DFT results

We ran r2SCAN on an O atom (bonded to 1 In, 1 Ga and 2 Zn; to 1 In, 1 Ga and 1 Zn without the defect; 2.87 Å from the defect) at an O vacancy holding one H (charge -1; as H on metal; the missing O was bonded to 2 In, 1 Ga and 1 Zn; nearest metals Zn at 1.6 Å, In at 2.0 Å, In at 2.7 Å, Ga at 3.3 Å and Zn at 3.4 Å) in low-density a-InGaZnO4 (ρ = 5.53 g/cm³) (remark: such values missed their lab check; a learned potential made the glass; metals trap two of the electrons, and in HSE06 such forms are almost never as stable as charge +1; includes a lasting rearrangement of the glass) and found that its ¹⁷O C_Q is -3.38 MHz and its EFG asymmetry parameter η is 0.66.